Task: estimate the ωB97M-V/C-PCM//B3LYP-D4 result for the aqueous cleavage of the Si-O bond of Si(OH)2F-OSi(OH)3 (a cluster model of SiO2) by water (helped by ethylenediamine) (3 further explicit waters, etchant at 1 mol/L, associative path) (remark: this method missed its lab check; the change with temperature is unreliable).
Answer: log10 of the pseudo-first-order Eyring rate constant per bond in s⁻¹ at 80 °C and 1 mol/L etchant 7.6

Q: What does r²SCAN-D4/SMD//B3LYP-D4 give for the aqueous cleavage of the Sc-O bond of Sc(OH)F(H2O)-OSc(OH)2(H2O) (a cluster model of Sc2O3) by water (3 further explicit waters, in pure water, hydrolysis) (remark: this method missed its lab check; the change with temperature is unreliable; the metal has fewer neighbors than in many solids, so may react far more easily than its film; the metal may hold too few waters; ωB97M-V's barriers on metals are below measured ones; forms with a further bridge, which can be much lower, were left out)?
A: The per-bond log10 TST rate (rate in s⁻¹) in water alone at T = 80 °C is 7.0 and the per-bond log10 TST rate (rate in s⁻¹) in water alone at T = 160 °C is 8.0.